{"compound": "Fr2TlBr3", "space_group": "C2/m", "method": "r²SCAN+rVV10", "hull distance [meV per atom]": 61, "D_calc [g/cc]": 5.52, "ΔEf with SOC [eV per atom]": -1.557}